r2SCAN with independent particles and HSE06's gap, at 420 nm predicts that Cd2SiO4 (#62) (gap: HSE06, wavelength: 420, thickness: 500) has a refractive index at 420 nm, if that lies below the direct gap of 1.772 and a birefringence at 420 nm, if that lies below the direct gap of 0.037.